Q: What does HSE06 give for the (001) surface of NiZnP4O12 (space group C2/c) (terminated by 2 O, with O beneath, from the bulk band edges)?
A: The E_vac − E_VBM is 10.51 eV.

Task: estimate the HSE06 result for the (0001) surface of W3Te2Se4 (space group P-6m2) (Se-terminated, with W, Se and Te beneath, from the bulk band edges).
Answer: E_vac − E_VBM 4.94 eV

Task: estimate the HSE06 result for the (100) surface of Na2S2O7 (space group P-1) (terminated by half a plane of O, with half a plane of O and O beneath, from the bulk band edges).
Answer: E_vac − E_VBM 9.64 eV

Q: What does r²SCAN+rVV10 give for the (101) surface of GaInCu2Te4 (space group I-4) (Te-terminated, with In beneath, from the bulk band edges)?
A: The E_vac − E_VBM is 4.81 eV.

Task: estimate the r²SCAN+rVV10 result for the (110) surface of SnCdSbP (space group Cc) (terminated by half a plane of Sb, with Cd, Sb and Sn beneath, from the bulk band edges).
Answer: E_vac − E_VBM 4.33 eV

Q: What does HSE06 give for the (100) surface of alpha-cristobalite GeO2 (GeO-terminated, with O beneath, from the bulk band edges)?
A: The E_vac − E_VBM is 9.95 eV.

Task: estimate the r²SCAN result for the (001) surface of CdCu2SiSeS3 (space group Cm) (terminated by half a plane of Cu, with SeS beneath, from the bulk band edges).
Answer: E_vac − E_VBM 4.84 eV

Q: What does HSE06 give for the (010) surface of Ba3Ge2B6O16 (space group P-1) (Ba-terminated, with O beneath, from the bulk band edges)?
A: The E_vac − E_VBM is 6.05 eV.